slab model of the orthorhombic Pca21 Hf0.5Zr0.5O2 (111) surface (free-standing, 10 cation layers), polar c axis, layer-by-layer Hf/Zr ordering, OH⁻ and H⁺ adsorbed on the positive and negative faces respectively, each at 1 per 45 Å² | r2SCAN+rVV10 (remark: not checked against measurements) | mean bond distance to the cations for 2-coordinate OH on the negatively polarised face: 2.20 angstrom | mean net charge from Bader analysis of OH with 2 cation neighbours on the polarisation's negative face: -0.71 e